Calculations on the reaction H2O2* → OOH* + H* on Mo(110) precovered with 2.3 acac per nm² (1.75 nm² cell, acac: acetylacetonate) with r2SCAN+rVV10//rev-vdW-DF2 (remark: the same calculation in rev-vdW-DF2 missed its lab check on clean surfaces' barriers; the layer has a lower arrangement that the search missed; only an estimate, as no saddle converged; a reactant or product has no intact minimum; the clean surface's cell may differ in width; the clean surface's value is doubtful) yield a ΔE_TS relative to the clean surface (gas-phase reference for both) of 0.46 eV.

Calculations on the BH3* → BH2* + H* step on the (111) facet of Rh precovered with 1.3 hfac per nm² (1.57 nm² cell, hfac: hexafluoroacetylacetonate) with RPBE//rev-vdW-DF2 (remark: the clean surface's cell may differ in width) yield a ΔE_TS relative to the clean surface (gas-phase reference for both) of 0.07 eV.

With r2SCAN+rVV10//rev-vdW-DF2, we obtain for the reaction Ru(chd)(CO)3* → Ru(CO)3* + chd* on Ru(10-15) precovered with 5.9 O per nm² (1.69 nm² cell, chd: 1,3-cyclohexadiene) (remark: the same calculation in rev-vdW-DF2 missed its lab check on clean surfaces' barriers; the barrier may be far too high, as the path may not begin at the reactant's lowest pose; the layer rearranges into a higher form than its reference, and a lower one may exist; the search may have missed a lower arrangement of the layer; the clean surface was searched harder than the layer; DFT didn't follow the whole path; it binds differently on the clean surface; the clean surface's value is doubtful) a ΔE_TS relative to the clean surface (gas-phase reference for both) of 2.61 eV.

With optB88-vdW//rev-vdW-DF2, we obtain for the reaction HCOOH* + F* → HCOO* + HF* on Ir(211) precovered with 12.8 F per nm² (1.09 nm² cell) (remark: the same calculation in rev-vdW-DF2 missed its lab check on clean surfaces' barriers; the layer rearranges into a higher form than its reference, and a lower one may exist; it binds differently on the clean surface; the clean surface's value is doubtful) a ΔE_TS relative to the clean surface (gas-phase reference for both) of 1.78 eV.